{"formula": "Fm-3m Ac(100) on Fm-3m Cu(100)", "xc": "r2SCAN+rVV10", "work per unit area to separate the interface into two free surfaces [J/m^2]": 2.21, "shortest distance across the interface [Å]": 2.83, "contact potential across the interface [eV]": -1.94}
{"formula": "cubic aluminum(110)/orthorhombic ditungsten carbide (010) interface, lattice match 2", "xc": "r2SCAN+rVV10", "work per unit area to separate the interface into two free surfaces [J/m^2]": 3.94, "shortest distance across the interface [Å]": 2.01, "contact potential across the interface [eV]": -0.664}
{"formula": "hexagonal lithium niobite (0001)/hexagonal tungsten diselenide (0001) interface", "xc": "r2SCAN+rVV10", "work per unit area to separate the interface into two free surfaces [J/m^2]": 0.548, "shortest distance across the interface [Å]": 2.82, "potential step due to the interface dipole [eV]": -2.39}
{"formula": "cubic titanium nitride (100) deposited on trigonal CaMg₂Bi₂(10-11)", "xc": "r2SCAN+rVV10 with HSE06 band edges", "remark": "this method failed a lab check: a barrier's change between two metals on one substrate", "Φ_Bn [eV]": 0.546}
{"formula": "cubic nickel(111)/hexagonal boron nitride (0001) interface", "xc": "r2SCAN+rVV10", "remark": "this method failed a lab check: work of separation", "work per unit area to separate the interface into two free surfaces [J/m^2]": 1.02}
{"formula": "Bi2Ti2O7", "sg": "Fd-3m", "xc": "r²SCAN", "modulus of rigidity (G) [GPa]": 81, "Young modulus [GPa]": 213}
{"formula": "Fm-3m Al(110) on Pnma Sr3SiO(100)", "xc": "r2SCAN+rVV10", "remark": "this method failed a lab check: work of separation", "work per unit area to separate the interface into two free surfaces [J/m^2]": 1.57}
{"formula": "cubic copper(111)/cubic indium arsenide (110) interface, lattice match 2", "xc": "r2SCAN+rVV10", "remark": "this method failed a lab check: work of separation", "work per unit area to separate the interface into two free surfaces [J/m^2]": 1.53}
{"formula": "α-In₂Se₃ monolayer (tetrahedral indium down) contacted by ruthenium(0001)", "xc": "r2SCAN+rVV10 with HSE06 band edges", "remark": "the sheet didn't stay whole; this method failed a lab check: a barrier's change between two contacts, against spectra", "Φ_Bn [eV]": -0.0253, "Φ_Bp [eV]": 1.56}
{"formula": "PdY electrode on a-HfO₂", "xc": "r²SCAN", "remark": "a learned potential made the glass", "separated-electrode WF [eV]": 2.99, "work per unit area to separate the interface without relaxation [J/m^2]": 3.41}
{"formula": "cubic silver(100) deposited on tetragonal thallium monoselenide (110), lattice match 3", "xc": "r2SCAN+rVV10 with HSE06 band edges", "remark": "this method failed a lab check: a barrier's change between two metals on one substrate", "Φ_Bn [eV]": 0.258, "Φ_Bp [eV]": 0.265}
{"formula": "hexagonal niobium disilicide (10-10)/orthorhombic potassium niobate (010) interface", "xc": "r2SCAN+rVV10", "shortest distance across the interface [Å]": 1.71, "potential step due to the interface dipole [eV]": -0.541}
{"formula": "Immm Nb3B4(101) on Pnma TiSi(001), fit 4", "xc": "r2SCAN+rVV10", "work per unit area to separate the interface into two free surfaces [J/m^2]": 3.16, "shortest distance across the interface [Å]": 2.10, "contact potential across the interface [eV]": 0.0447}
{"formula": "Fm-3m KBr(100) on I-42d CuPN2(101)", "xc": "r2SCAN+rVV10 with HSE06 band edges", "valence-band edge of KBr above that of CuPN₂ [eV]": -0.844, "conduction-band edge of KBr above that of CuPN₂ [eV]": 1.38}
{"formula": "Pnma Ir2Si(010) on Fm-3m CoSi2(110)", "xc": "r2SCAN+rVV10", "work per unit area to separate the interface into two free surfaces [J/m^2]": 4.46, "shortest distance across the interface [Å]": 2.32, "contact potential across the interface [eV]": 0.227}
{"formula": "orthorhombic calcium stannate (001)/rhombohedral barium titanate (11-20) interface", "xc": "r2SCAN+rVV10", "work per unit area to separate the interface into two free surfaces [J/m^2]": 2.78, "shortest distance across the interface [Å]": 2.04, "potential step due to the interface dipole [eV]": 0.434}
{"formula": "SrZr₀.₇₅Sn₀.₂₅O₃/Ba₀.₅Ca₀.₅Zr₀.₂₅Hf₀.₇₅O₃ interface grown on Ba₀.₅Ca₀.₅Zr₀.₂₅Hf₀.₇₅O₃(001)", "xc": "a dielectric-dependent hybrid + spin-orbit coupling", "remark": "this method failed a lab check: barrier for electrons", "conduction-band edge of Ba₀.₅Ca₀.₅Zr₀.₂₅Hf₀.₇₅O₃ above that of SrZr₀.₇₅Sn₀.₂₅O₃ [eV]": -0.315}
{"formula": "vertical PtSeS/HfSeS heterostructure of monolayers", "xc": "HSE06 with r2SCAN's spin-orbit shift", "calculated energy gap of HfSeS [eV]": 1.41, "calculated energy gap of PtSeS [eV]": 2.11}
{"formula": "I4/mmm Y2BiO2(103) on P21/m In6S7(001)", "xc": "r2SCAN+rVV10", "shortest distance across the interface [Å]": 2.71, "potential step due to the interface dipole [eV]": -1.19}
{"formula": "In₀.₁₂₅Ga₀.₈₇₅N/Al₀.₉₃₇₅Ga₀.₀₆₂₅N interface grown on GaN(0001)", "xc": "HSE06 + spin-orbit coupling", "remark": "this method failed a lab check: barrier for holes", "valence-band edge of In₀.₁₂₅Ga₀.₈₇₅N above that of Al₀.₉₃₇₅Ga₀.₀₆₂₅N [eV]": 0.608}
{"formula": "cubic cadmium selenide (110)/monoclinic alumina(100) interface", "xc": "r2SCAN+rVV10", "work per unit area to separate the interface into two free surfaces [J/m^2]": 0.229, "shortest distance across the interface [Å]": 3.05, "potential step due to the interface dipole [eV]": 0.000136}
{"formula": "I-42d CuGaS2(110) on R-3m LaSb5O12(10-14)", "xc": "r2SCAN+rVV10 with HSE06 band edges", "valence-band edge of CuGaS₂ above that of LaSb₅O₁₂ [eV]": 1.21, "conduction-band edge of CuGaS₂ above that of LaSb₅O₁₂ [eV]": -1.31}
{"formula": "cubic trinickel silicide (110) deposited on orthorhombic magnesium niobate (010)", "xc": "r2SCAN+rVV10 with HSE06 band edges", "remark": "this method failed a lab check: a barrier's change between two metals on one substrate", "Φ_Bn [eV]": 1.23, "Φ_Bp [eV]": 3.95}
{"formula": "BN on Sb2Te3", "xc": "r2SCAN+rVV10 with HSE06 band edges", "conduction-band edge of BN above that of Sb₂Te₃ [eV]": 3.41}
{"formula": "orthorhombic lanthanum yttrium oxide (100)/cubic barium magnesium tungstate (110) interface", "xc": "r2SCAN+rVV10 with HSE06 band edges", "valence-band edge of LaYO₃ above that of Ba₂MgWO₆ [eV]": 0.548, "conduction-band edge of LaYO₃ above that of Ba₂MgWO₆ [eV]": 2.62}
{"formula": "cubic calcium sulfide (100)/cubic lithium fluoride (100) interface", "xc": "r2SCAN+rVV10 with HSE06 band edges", "valence-band edge of CaS above that of LiF [eV]": 5.07, "conduction-band edge of CaS above that of LiF [eV]": -3.38}
{"formula": "I4/mmm SnF4(001) on Pm-3m BaZrO3(100)", "xc": "r2SCAN+rVV10 with HSE06 band edges", "valence-band edge of SnF₄ above that of BaZrO₃ [eV]": -3.97, "conduction-band edge of SnF₄ above that of BaZrO₃ [eV]": -3.11}
{"formula": "Cmcm Pd3Te2(010) on P213 RuSi(110)", "xc": "r2SCAN+rVV10", "shortest distance across the interface [Å]": 2.32, "potential step due to the interface dipole [eV]": -0.241}
{"formula": "cubic VTc(110)/cubic copper(110) interface, lattice match 3", "xc": "r2SCAN+rVV10", "work per unit area to separate the interface into two free surfaces [J/m^2]": 4.02, "shortest distance across the interface [Å]": 2.46, "contact potential across the interface [eV]": 0.160}
{"formula": "WZn on amorphous HfO2", "xc": "r²SCAN", "remark": "a learned potential made the glass", "separated-electrode WF [eV]": 4.08, "work per unit area to separate the interface without relaxation [J/m^2]": 1.28}
{"formula": "cadmium selenide (10-10) covered by titanium nitride", "xc": "r²SCAN", "specific interface energy γ_i [J/m^2]": 1.40}
{"formula": "Y₃Ti electrode on a-Al₂O₃", "xc": "r²SCAN", "remark": "a learned potential made the glass", "separated-electrode WF [eV]": 2.91}